Simulation summary

We ran r²SCAN on As incorporated on the Pd sublattice in TaPd2 [Immm] (1 out of 18) and found that its cell parameter a is 2.846 angstrom, its length of lattice vector b is 3.901 angstrom, its c-axis lattice parameter is 8.418 angstrom, its average distance from the dopant site to its 12 nearest neighbors is 2.828 angstrom and its change in average atomic volume is 0.266 %.

We ran HSE06 on Ti substituting for Si in hexagonal WSi2 [P6222] (1 in 18) (remark: doubtful: it includes the strain energy of another functional's geometry) and found that its ΔE_sub is 0.26 eV.

We ran r2SCAN+rVV10 on a neutral Sc vacancy (next to 1 Al, 7 Mg and 6 Sc) in Mg5Sc6Al [Cmmm] (36-atom cell) and found that its density of states within about 0.4 eV of the Fermi energy is 0.919 states/eV per atom.

We ran HSEsol on Ag incorporated on the Ta sublattice in MAX-phase Ta2GaC (1 out of 16) and found that its density of states within about 0.4 eV of the Fermi energy is 0.269 states/eV per atom.

When Sc4RhPd2Ag [R-3m] is calculated with optB88-vdW (remark: doubtful: it includes the strain energy of another functional's geometry), the formation energy from the elements is -0.83 eV/atom.

We ran r²SCAN on a neutral S vacancy in a sheet of PtS2 (36-atom cell, S-rich) and found that its formation enthalpy is 2.01 eV.

When a neutral Li-on-Fe antisite in LiFeO3 [R-3] (40 atoms per supercell) is calculated with PBEsol+DMFT, the max. long-lived d moment (PM state) is 2.725 μ_B and the highest instantaneous on-site magnetic moment of the d electrons is 3.023 μ_B.

When In incorporated on the Ag sublattice in Ba3Au3Ag2 [P2_1/m] (1 out of 8) is calculated with MS-B86bl, the density of states within about 0.4 eV of the Fermi energy is 0.504 states/eV per atom.

We ran HSE06 on the (001) surface of SrGeSe3 [C2/m] (14.1 Å film) and found that its IP is 5.55 eV.

We ran TM on W2O3I2Br2 [P1] (remark: doubtful: it includes the strain energy of another functional's geometry) and found that its mixing enthalpy with respect to C2/m W2O3I4 and C2/m W2O3Br4 is -1.687 meV/atom.

When a neutral Zn vacancy (site 5 of 5) in CdZn5Te6 [P3m1] (36-atom cell, from the pure elements) is calculated with PBEsol (remark: doubtful), the formation enthalpy is 2.17 eV.

When a W3GaAl3Ge2(001) slab [C2] (20.0 Å thick) is calculated with HSE06 (remark: doubtful: it includes the strain energy of another functional's geometry), the γ_surf is 2.14 J/m2.

We ran SOGGA on a neutral native O interstitial in LaCuO3 [Imma] (40 atoms per supercell) and found that its density of states within about 0.4 eV of the Fermi energy is 0.388 states/eV per atom.

When Ca incorporated on the Mg sublattice (next to 4 Mg and 12 Ni) in Mg3YNi8 [R3m] (1 out of 12) is calculated with r2SCAN+rVV10, the ΔE_sub is 0.05 eV.

When a neutral missing Zr atom in ZrCu4Zn [F-43m] (supercell size: 24 atoms, reference: pure elements) is calculated with LDA (remark: doubtful: it includes the strain energy of another functional's geometry), the formation enthalpy is 2.95 eV.

We ran r²SCAN on ordered Cd0.875Zn0.125S0.625Se0.375 [P3m1] and found that its calculated maximum gap around the Fermi energy is 1.143 eV and its calculated HOMO-LUMO gap is 1.143 eV.